{"compound": "monoclinic O2Zr", "space_group": "#14", "system": "vacancy–fluorine complex (V_O–F_O), charge 0, spin 1/2, on the O site with 4 Zr at a mean 2.21 Å and the O site with 3 Zr at a mean 2.09 Å, about C1 symmetry, nucleus: Zr with 5 O at 2.11 to 2.23 Å and 1 F at 2.23 Å, with the most spin", "method": "PBEsol on HSE06 geometries", "remark": "hardly checked against measurements for such a metal; much of the isotropic part may be the PAW potential's error; the isotropic part is numerically unsure by about 3 MHz; the orbital term is left out, and may be large; the isotropic part lacks core polarization", "isotropic ⁹¹Zr hyperfine coupling a [MHz]": 36.0}
{"compound": "ordered Hf0.5Zr0.5O2", "space_group": "#7", "system": "oxygen divacancy (V_O–V_O), polar orthorhombic phase, Hf and Zr in alternate (001) planes, charge +1, spin 1/2, on the O site with 1 Hf and 2 Zr at a mean 2.11 Å and the O site with 2 Hf and 2 Zr at a mean 2.19 Å, about C1 symmetry, nucleus: Zr with 5 O at 2.03 to 2.29 Å, 3.93 Å from the atom with the most spin", "method": "HSE", "remark": "the isotropic part is numerically unsure by about 3 MHz; the isotropic part lacks core polarization", "isotropic ⁹¹Zr hyperfine coupling a [MHz]": -21.5}